Computed values

| crystal | symmetry | method | lowest optical-branch frequency at the BZ center (negative for an imaginary mode) [cm^-1] |
|---|---|---|---|
| Rh2CuZn3 | Cmmm | PBEsol | 79.08 |